Al$_{6}$Ba$_{5}$O$_{14}$ (Cmc2$_{1}$), temperature: 300 | Boltzmann equation in PBEsol | average lattice thermal conductivity at 300 K from the Boltzmann transport equation (PBEsol) 2.54 W/m·K | lowest directional κ$_{L}$ at 300 K from the PBEsol phonon Boltzmann transport equation 2.12 W/m·K | max/min anisotropy ratio of κ$_{lat}$ at 300 K from Boltzmann transport calculations using the PBEsol functional 1.39 | average phonon linewidth-to-frequency ratio at 300 K from the Boltzmann transport equation with PBEsol 1.94 % | ratio of off-diagonal to total phonon thermal conductivity at 300 K in a PBEsol BTE calculation 20.90 %
AuCa$_{3}$Ge$_{3}$ (C2/m) | HSE06 with spin-orbit coupling | common logarithm of the number of conduction electrons per cubic centimetre at 300 K at the HSE06 level 21.4
BiSr$_{4}$NTe (P4/nmm), temperature: 600, carriers: holes, doping: 19 | phonons at Γ and the response to a field (r2SCAN+rVV10) | AMSET input static dielectric constant ε$_{0}$ 16.6 | effective polar optical phonon energy 23 meV
BeNi$_{3}$Sc$_{2}$ (10-14) (R-3m), without spin polarization | DFT-r2SCAN | surface energy per unit area 1.99 J m-2
Sn3GeTe4 (R3m) | r2SCAN+rVV10 | shear modulus of elasticity 23 GPa | E-modulus 58 GPa
InSc (P4/mmm) | DFT-r2SCAN | volume per atom 22.3 Å^3/atom
Ga$_{2}$BaSiSe$_{6}$ (P1) | strained cells' levels (r2SCAN, without spin-orbit coupling) | deformation potential constant E$_{1}$ for electrons 2.3 eV
cubic GeTe | a fit to the RPA's screening (on r2SCAN's bands) | inverse screening length 1.29 Å⁻¹